DFT results

- tetragonal SrTiO<sub>3</sub>, Mg substituting for Ti neighboring an O monovacancy (Mg<sub>Ti</sub>–V<sub>O</sub>), charge 0, on the O site with 2 Ti at 1.96 Å and 4 Sr at 2.76 Å, atom: Mg with 5 O at 1.93 to 2.00 Å, part of the defect: HSE06 ΔSCF on r²SCAN geometries (remark: such values missed their lab check, which had only other elements; the frozen core may make Mg's shifts 10 to 20% too large) Mg 2p XPS chemical shift vs. Mg on the Ti site (q = -2) 0.39 eV